Simulation summary

formula & space group & system & functional & result \\
\hline
Zn2BaP2 & I4/mmm & T = 300 K & r2SCAN & phononic part of the thermal conductivity 3.2 W/(m·K); lattice contribution to thermal conductivity in the isotopically pure limit 3.3 W/(m·K); κL at 100 nm grain size 2.3 W/(m·K); lattice thermal diffusivity (D_lat) 1.8 mm²/s; isochoric heat capacity Cv 1.83 MJ/(m³ K); heat-capacity-weighted anharmonic linewidth (% of frequency) 3.0 \\
V2SiO5 & Fddd & T = 600 K & r2SCAN+U & phononic part of the thermal conductivity 6.5 W/(m·K); lattice contribution to thermal conductivity in the isotopically pure limit 6.5 W/(m·K); κL at 100 nm grain size 5.6 W/(m·K); lattice thermal diffusivity (D_lat) 2.0 mm²/s; isochoric heat capacity Cv 3.28 MJ/(m³ K); heat-capacity-weighted anharmonic linewidth (% of frequency) 3.2 \\
Ru2Ge3 & Pbcn & T = 600 K & r2SCAN & phonon thermal conductivity along the a axis 1.5 W/(m·K); b-axis lattice thermal conductivity 1.6 W/(m·K); lattice thermal conductivity along [001] 1.6 W/(m·K) \\
GaCuSeS & Cc & T = 300 K & r2SCAN & phononic part of the thermal conductivity 7.4 W/(m·K); lattice contribution to thermal conductivity in the isotopically pure limit 7.5 W/(m·K); κL at 100 nm grain size 3.1 W/(m·K); lattice thermal diffusivity (D_lat) 3.9 mm²/s; isochoric heat capacity Cv 1.90 MJ/(m³ K); heat-capacity-weighted anharmonic linewidth (% of frequency) 2.1 \\